First-principles data

r²SCAN+rVV10 run on Ba2Pd3AuBi4 (space group P-4m2) finished: bare Drude plasma energy = 3.94 eV, smallest eigenvalue of the unscreened plasma frequency tensor = 2.76 eV, lowest plasmon energy = 10.88 eV, −Re(ε)/Im(ε) at a wavelength of 633 nm = 0.18, absorptance averaged over the solar spectrum in the opaque limit = 43 %, light transmittance τv of a 10 nm layer = 40 %
DFT (r2SCAN) run on Ca3GeIn3Pd2 (space group P-62m, no. 189) finished: partial DOS of Ca 3d states at EF per eV and Ca atom = 0.26, partial DOS of Pd 4d states at EF per eV and Pd atom = 0.11, partial DOS of In 5s states at EF per eV and In atom = 0.050, partial DOS of In 5p states at EF per eV and In atom = 0.31, partial DOS of Ge 4s states at EF per eV and Ge atom = 0.040, partial DOS of Ge 4p states at EF per eV and Ge atom = 0.20
DFT (r2SCAN) run on Ag3CuSb3Se8 (space group R-3m, no. 166) finished: magnetic moment at the Cu site = 0.40 Bohr magnetons
DFT (r2SCAN) run on BBa2Pd6Si (space group R-3m, no. 166) (remark: metallic, and in good metals electrons carry most of the heat) finished: ratio of bulk to shear moduli (K/G) = 5.69, speed of longitudinal sound waves = 3.91 km s⁻¹, transverse sound velocity = 1.47 km s⁻¹, mean sound speed = 1.67 km s⁻¹, θ_Debye = 186 K, minimum lattice contribution to the thermal conductivity = 0.53 W/mK
DFT (r2SCAN) run on InLi2O4Rh (space group P2/m, no. 10) finished: electron m* at 8° relative to the a–b plane normal = 0.80 mₑ, effective electron mass in the b direction = 1.2 mₑ, conduction-band effective mass at 8° from the a axis = 1.2 mₑ
DFT (r2SCAN) run on S2TeTi2 (space group P2_1/m, no. 11) finished: interband contribution to ε2 at 3 eV = 10, interband contribution to ε2 at 5 eV = 7.8
DFT (r2SCAN) run on AlGe2LaO7 (space group P2_1/c, no. 14) finished: mean Bader atomic volume of lanthanum = 17.4 Å^3, mean Bader atomic volume of aluminum = 3.5 Å^3, mean Bader atomic volume of germanium = 7.7 Å^3, mean Bader atomic volume of oxygen = 14.4 Å^3
r²SCAN+U run on CaCl8Na2Np (space group P2/m, no. 10) finished: formation energy per atom = -2.2 eV atom⁻¹
DFT (r2SCAN) run on TiZn16 (space group Cmcm, no. 63) finished: dNN(Zn–Zn) = 2.48 Å, distance between the nearest titanium and zinc atoms = 2.71 Å
DFT (r2SCAN) run on Ca2Pd2Sr (space group P4/mbm, no. 127) finished: bare Drude plasma energy = 2.36 eV, smallest eigenvalue of the unscreened plasma frequency tensor = 2.06 eV, lowest plasmon energy = 7.20 eV, −Re(ε)/Im(ε) at a wavelength of 633 nm = 0.61, absorptance averaged over the solar spectrum in the opaque limit = 41 %, light transmittance τv of a 10 nm layer = 40 %
hybrid DFT (HSE06) run on AgNp2O9Rb3 (space group P-3m1, no. 164) finished: theoretical smallest direct band-gap energy Eg,dir = 2.17 eV, bandgap calculated with spin–orbit coupling (SOC) = 1.69 eV, theoretical direct band gap with SOC = 1.69 eV
r²SCAN+rVV10 run on C18H8N5S2 (space group P2_1/m, no. 11) finished: optical reflectivity R at 450 nm = 13 %, optical reflectivity R at 550 nm = 36 %, optical reflectivity R at 633 nm = 21 %, optical reflectivity R at 650 nm = 19 %
DFT (r2SCAN) run on CaRh2Sc (space group P4/mmm, no. 123) (remark: metallic, and in good metals electrons carry most of the heat) finished: electron thermal conductivity ke at room temperature (WF law) = 210 W/mK, ratio of bulk to shear moduli (K/G) = 2.42, speed of longitudinal sound waves = 4.86 km s⁻¹, transverse sound velocity = 2.51 km s⁻¹, mean sound speed = 2.81 km s⁻¹, θ_Debye = 319 K, minimum lattice contribution to the thermal conductivity = 0.80 W/mK
DFT (r2SCAN) run on B7Ir12Sc2 (space group P-6, no. 174) finished: bulk modulus K = 288 GPa
DFT (r2SCAN) run on Pt3ScSi2 (space group C2/m, no. 12) finished: mean Bader atomic volume of scandium = 11.1 Å^3, mean Bader atomic volume of platinum = 21.3 Å^3, mean Bader atomic volume of silicon = 10.5 Å^3
DFT (r2SCAN) run on PtRh5Se8 (space group F-43m, no. 216) finished: volume = 20 Å³/atom